Simulation summary

We ran r2SCAN+rVV10 on the reaction thiophene → C4H3S* + H* (by C-H scission) on bare Ru(0001) surface (in-plane cell area 1.01 nm²) and found that its C-H distance at the transition state (a bond that the reaction breaks) is 1.61 Å and its lower bound on the transition state's imaginary frequency is 882 cm-1.